Simulation summary

gaseous CH2FCH=CH2, name: 3-fluoropropene; CCSD(T)//ωB97X-D3(BJ) (remark: not checked against measurements; the ion is at best metastable); adiabatic electron affinity (the anion is in loosely held pieces) -0.20 eV; anion vertical detachment energy (the anion is in loosely held pieces) 3.40 eV